Simulation summary

When a shorted capacitor of polar (Pca21) ZrO2 (001) between W(110) electrodes (8 cation planes thick, bcc W strained to fit the film, abrupt single-domain model, polarization counted from cubic fluorite, with 1/2 H added for each outermost cation at its top interface, polarized away from the top interface) is calculated with RPBE on r²SCAN+rVV10 geometries (remark: not checked against measurements; includes any change in the interface's reconstruction), the energy change from the stoichiometric interface (relative to H2 at 0 K, uncorrected) is -0.24 eV per H added.
We ran r2SCAN on a free-standing 0.64 nm diameter [100] nanowire of Ni2Si in Pnma (15 atoms per repeat, as Ni10Si5) (remark: partly reconstructed from the ideal cut; magnetic here, unlike the bulk, perhaps spuriously; functionals differ widely on its moments) and found that its largest atomic magnetic moment is 0.68 μB, its lowest atomic magnetic moment (negative if opposed to the largest) is -0.14 μB and its net sum of the atomic magnetic moments (per 15-atom cell) is 1.24 μB.
We ran r2SCAN on iron impurity atoms dissolved in Ta4N5 in I4/m (rich limits from the elemental reference phases or the onset of spontaneous vacancy formation, neglecting secondary compound phases) (remark: not checked against measurements; this route is in doubt) and found that its equilibrium activation energy of diffusion as an interstitial, from its most stable site (Ta-rich) is 5.50 eV and its equilibrium activation energy of diffusion as an interstitial, from its most stable site (N-rich) is 6.29 eV.
When the O atom (of those within 4 Å) whose 1s level changes most at interstitial H (charge -1) in non-crystalline In–Ga–Zn oxide with [In]:[Ga]:[Zn] = 1:3:6 is calculated with LAK on r²SCAN geometries (remark: such values missed their lab check; a learned potential made the glass; some sites include a lasting rearrangement of the glass; most sites probably have a lower form), the size of the quadrupole coupling C_Q of ¹⁷O (mean over the 7 sites where it's bonded to 1 Ga and 3 Zn) is 2.70 MHz, the size of the quadrupole coupling C_Q of ¹⁷O (mean over the 3 sites where it's bonded to 1 In, 1 Ga and 1 Zn) is 4.24 MHz and the size of the quadrupole coupling C_Q of ¹⁷O (mean over the 3 sites where it's bonded to 4 Zn) is 1.81 MHz.